Simulation summary

crystal	case	theory	remark	+1/0 CTL referenced to the VBM of amorphous InGaZnO4 [eV]
Ga vacancy with added 3 H near the interface of amorphous SiO2 on amorphous InGaZnO4 (model 2)	2.4 Å into the amorphous InGaZnO4 from interface 1	DFT-r2SCAN	one site in one model; one charge is only metastable; the glass itself may hold the carrier; includes a wider rearrangement of the stack; the same calculation in HSE06 missed its lab check	-0.76